Simulation summary

We ran transition-state theory on RPBE with r2SCAN+rVV10's prefactor on a lone Mn adatom on 3% biaxially compressed Cu(110) (remark: not checked against measurements) and found that its per-path rate constant for hopping in the lowest-barrier direction at 25 °C is 7.8e+09 s⁻¹, its per-path rate constant for hopping in the lowest-barrier direction at 100 °C is 2.4e+10 s⁻¹ and its per-path rate constant for hopping in the lowest-barrier direction at 250 °C is 8.6e+10 s⁻¹.
We ran transition-state theory on r2SCAN+rVV10 on a single B adatom on Ir(100) (remark: this method missed its lab check on barriers) and found that its per-path rate constant for hopping in the lowest-barrier direction at 25 °C is 3.3e-17 s⁻¹, its per-path rate constant for hopping in the lowest-barrier direction at 100 °C is 2.7e-11 s⁻¹, its per-path rate constant for hopping in the lowest-barrier direction at 250 °C is 0.00015 s⁻¹ and its per-path rate constant for hopping in the lowest-barrier direction at 400 °C is 0.85 s⁻¹.